Calculated properties

reaction NH3* → NH2* + H* on Ru(0001) precovered with 2.0 tmm per nm², 1.02 nm² cell, tmm: trimethylenemethane; r2SCAN+rVV10//rev-vdW-DF2 (remark: not checked against measurements); reaction energy (each species adsorbed separately) -0.50 eV